DFT results

HSE06@PBE run on orthorhombic Ga₂InP₂As [#44], (100) slab, film 6.1 angstroms in thickness finished: theoretical minimum direct energy gap = 1.597 eV